Crystal	Space group	Case	Theory	Remark	Result
Ni3Sn-type UPt3(0001) surface	-	5.0 Å thin film	DFT-PBEsol	-	mean nearest-neighbor separation 2.806 Å; slab thickness between the outermost nuclei 2.387 Å; minimum atomic pair distance r_min 2.797 Å
WMo11	Immm	neutral point defect Vac(Mo) (site 3 of 5), in the molybdenum-rich limit, using a cell of 24 atoms	DFT-r2SCAN	-	formation energy 3.3 eV
Al3GaP3Sb	Amm2	-	r2SCAN+rVV10+SOC	-	electron band mass 0.31 mₑ
BaCu2Al(10-10) surface	P6_3/mmc	7.4 Å thin film	HSEsol	-	DOS near EF (about ±0.2 eV) 0.446 states/eV per atom
Mg4YCu2	R-3m	-	DFT-PBEsol	-	DOS near EF (about ±0.4 eV) 0.390 states/eV per atom
Sb2SeTe2	C2/m	free-standing 2D crystal, 1 ML	rev-vdW-DF2	-	E_vac − E_VBM 5.3 eV
Nb5Cr	Cmmm	-	DFT-PBEsol	-	DOS near EF (about ±0.4 eV) 1.242 states/eV per atom
GaCl	C2/m	free-standing 2D crystal, 1 ML	r2SCAN+D3(BJ)	-	computed smallest valence-to-conduction band gap at the same k-point 1.031 eV
NbNiGe	I4/mmm	-	DFT-r2SCAN	-	average volume per atom 14 Å³ per atom
HfRh2Zn	P4/mmm	neutral point defect C(i), 32-atom supercell, elemental reference states	r2SCAN+SOC	doubtful: it includes the strain energy of another functional's geometry	formation energy 3.1 eV
Ba6FeCoC8	P-1	-	DFT-PBEsol	-	average volume per atom 20 Å³ per atom
ZrTi3Fe4	P4/mmm	neutral point defect H(i), 32-atom supercell, elemental reference states	DFT-PBEsol	-	formation energy -0.1 eV
Hf5NbRh4(110) surface	P4/mmm	9.3 Å thin film	DFT-r2SCAN	-	surface energy 1.8 J/m2
Pb4SnSeTe4	I4mm	neutral point defect Vac(Pb) (site 4 of 4), supercell of 30 atoms	OFR2	-	computed maximum bandgap in the neighbourhood of the Fermi energy 0.710 eV; computed energy gap between occupied and unoccupied states 0.000 eV
Sn5Se5S	C2/m	-	optB88-vdW	doubtful: it includes the strain energy of another functional's geometry	formation energy -0.5 eV per atom
B3As2Sb	I-4m2	point defect P(As), substituted fraction x = 1/10	DFT-r2SCAN	-	cell parameter a 3.481 Å; lattice parameter c 14.83 Å; average bond length at the dopant site (4 nearest neighbors) 2.009 Å; ΔV/V (per-atom volumes) -1.067 %
Sc11Ti2Cu13O26	P-1	close pair	r2SCAN+D3(BJ)-ATM	doubtful: it includes the strain energy of another functional's geometry	pair binding energy (negative = bound) -0.589 eV
Pt7Sn3	C2/m	(100) surface, 15.2 Å film	DFT-r2SCAN	doubtful: it includes the strain energy of another functional's geometry	surface energy 1.0 J/m2
Mg3Cd2Zn3S8	Pm	neutral point defect Mg(Cd) (site 2 of 2), 32-atom supercell, elemental reference states	SCAN+rVV10	doubtful: it includes the strain energy of another functional's geometry	formation energy -1.9 eV
Mg2RuH6	Fm-3m	neutral point defect Vac(H), supercell of 72 atoms	DFT-HSE06	-	computed energy gap between occupied and unoccupied states 1.374 eV; net magnetic moment of the simulation cell (spin only) 1 μB; largest local spin magnetic moment μ_spin 0.149 μB
In2PAs	Cm	point defect Se(P) (site 1 of 4), substituted fraction x = 1/8	DFT (LDA)	doubtful: it includes the strain energy of another functional's geometry	substitution energy E_sub 0.0 eV
Ga2SiS	I-42d	-	r2SCAN+D3(BJ)-ATM	doubtful	electron band mass 0.45 mₑ
Sc2NiGa(110) surface	P4/mmm	4.5 Å thin film	DFT-HSE06	-	computed band gap 0.0 eV
KYTe2(10-10) surface	R-3m	12.8 Å thin film	DFT-PBEsol	-	surface energy 1.0 J/m2
YWN3	R3c	point defect P(N), substituted fraction x = 1/24	vdW-DF3-opt2	-	computed maximum bandgap in the neighbourhood of the Fermi energy 1.227 eV; computed energy gap between occupied and unoccupied states 1.227 eV
La2AgGa2	C2/m	-	r2SCAN+SOC	-	DOS near EF (about ±0.4 eV) 0.735 states/eV per atom
MnRhPtAl(110) surface	F-43m	8.6 Å thin film	HLE17	-	work function 5.2 eV
diamond cubic Si(311) surface	-	H-capped slab of thickness 6.6 Å	N12	-	electron affinity 3.1 eV
Zr6FeSi2	P31m	neutral point defect Fe(Si), 27-atom supercell, elemental reference states	DFT-r2SCAN	-	formation energy 2.9 eV
MgCd3S3Se(11-20) surface	P3m1	6.2 Å thin film	DFT-HSE06	-	computed smallest valence-to-conduction band gap at the same k-point 3.033 eV
RuO2	Pa-3	point defect Ni(Ru), substituted fraction x = 1/16	DFT-r2SCAN	-	cell parameter a 4.827 Å; average bond length at the dopant site (6 nearest neighbors) 1.990 Å; ΔV/V (per-atom volumes) -0.677 %
YAuSi	P-6m2	neutral point defect Vac(Au), supercell of 36 atoms	DFT-r2SCAN	-	average outward movement of the atoms coordinating the defect site -0.063 Å; greatest distance moved by any host atom 0.088 Å